Compound & Case & Theory & Remark & Result \\
\hline
a-HfO$_{2}$ slab with 6.7 surface OH per nm² & reaction [C4H9S]* + Y(MeCp)3 → MeCp* + [C4H9S]Y(MeCp)2 (Y(MeCp)3 = tris(methylcyclopentadienyl)yttrium) at a full inhibitor layer of butanethiol (bound by BuSH + OH* → C4H9S* + H2O; 3.3 per nm²), 1.19 nm² supercell & HSE06-D3(BJ)//r²SCAN+rVV10 & not checked against measurements; one patch of a glass that a learned potential made & reaction energy (from the separated reactants to the separated products) 1.11 eV \\
TiN (100), bare & reaction 2 C2H5S* → C4H10S* + S* at a full inhibitor layer of ethanethiol (bound by EtSH → C2H5S* + ½ H2; 5.0 per nm²), 1.78 nm² supercell & rev-vdW-DF2//r²SCAN+rVV10 & r2SCAN+rVV10 missed its lab check on layers' densities and losses; other bonds change too; the products may lie far above their lowest places & reaction energy (to the adsorbed products) 0.21 eV \\
F-terminated amorphous SiO$_{2}$ (4.1 F nm⁻²) & reaction F* + Hf(MeCp)2Me(OMe) → Me* + Hf(MeCp)2F(OMe) (Hf(MeCp)2Me(OMe) = methoxo(methyl)bis(methylcyclopentadienyl)hafnium), 1.45 nm² supercell & ωB97M-V//r²SCAN+rVV10 & not checked against measurements; one patch of a glass that a learned potential made; the slab has a lower form & reaction energy (from the separated reactants to the adsorbed products) -1.52 eV; reaction energy (from the separated reactants to the separated products) -0.73 eV; desorption energy of the gaseous product 0.79 eV \\